rhombohedral K2SrBe2F8 (R-3m, no. 166), beryllium-site gallium, 1 in 8 by DFT-PBEsol -> substitution energy 5.05 eV